Compound & Space group & Case & Theory & Remark & Result \\
\hline
palmierite-type Ba3Nb2O8 & R-3m & - & revTPSS & doubtful & hole mass (harmonic mean over directions) 3.551 m_e \\
Ti3ZrBi2P2 & P3m1 & lattice fixed to that of Hf3ZrBi2P2 & PBEsol & - & elastic constant C33 120.8 GPa; elastic constant C44 68.92 GPa; Poisson's ratio (Hill average) 0.221; longitudinal speed of sound in a polycrystal 4.404 km/s; transverse speed of sound in a polycrystal 2.636 km/s; elastic Debye temperature 315.3 K \\
Hg4Se3Te & R3m & -1% biaxial strain parallel to (0001) & r2SCAN & - & volume 31 Å³ per atom \\
MnCo2Al2Ga2 & P-4m2 & - & PBEsol & - & volume 13 Å³ per atom \\